Compound; Case; Functional; Remark; Layer-resolved CBM weight (layer 5, numbered bottom to top) [%]; Layer-resolved CBM weight (layer 6, numbered bottom to top) [%]
a 6-layer stack of BN in Ab Bc Ca Ab Bc Ab stacking; sites lettered from the bottom, anions in capitals; HSE06 on r²SCAN+rVV10 geometries; not checked against measurements; 40; 6